Compound & Space group & Case & Theory & Result \\
\hline
YbAlSi & I41md & - & phonons alone in r²SCAN, at 300 K & electron λ_mfp (300 K, r2SCAN) 7.3 nm \\
MgNi₂B₂ & I4/mmm, tetragonal & - & r2SCAN & mass per unit volume 5.55 g cm⁻³; energy relative to competing phases 86 meV/atom; crystal binding energy relative to isolated atoms 4.93 eV per atom; density of states at the Fermi level 0.59 per eV per atom \\
Na₂SnTeO₆ & R3̄, rhombohedral & - & HSE06 & formation energy from the elements -1.5 eV per atom \\
LiMgIn₂ & P4/mmm, tetragonal & - & r²SCAN, from the optical spectrum & free-carrier plasma frequency ωp 8.26 eV \\
GaAsO₄ & I4̄, tetragonal & - & r2SCAN & magnetic moment per atom 0.0 Bohr magnetons per atom \\
SrH2 & Fm-3m & temperature: 300, carriers: holes, doping: 19 & r²SCAN's bands with HSE06's correction to the gap (with spin-orbit coupling) & computed band gap in the presence of spin-orbit coupling 1.79 eV \\
ScBeAsSe & P3m1, trigonal & - & r2SCAN & mass per unit volume 4.50 g cm⁻³; energy relative to competing phases 93 meV/atom; crystal binding energy relative to isolated atoms 4.48 eV per atom \\
BaCu2SnSe4 & Ama2 & - & r2SCAN & max(⟨me*⟩, ⟨mh*⟩) 1.49 m_0 \\
BaPtTe2 & Cmcm & - & optB86b-vdW & mass per unit volume 7.39 g cm⁻³; density of states at the Fermi level 0.214 per eV per atom \\
CsAu & P6₃/mmc, hexagonal & - & a learned potential, which relaxed it where DFT didn't & volume of the structure optimised with an ML potential alone 38.53 A^3/atom; MLIP formation energy of the MLIP-relaxed structure -0.195 eV per atom; MLIP hull distance at the MLIP-optimized geometry -9 meV/atom \\
K₃AgCl₄ & R3m, rhombohedral & - & HSE06 & computed min. direct gap 4.59 eV \\
Hf₅CuSb₃ & P6₃/mcm, hexagonal & - & r²SCAN+rVV10 & V/N 20 A^3/atom \\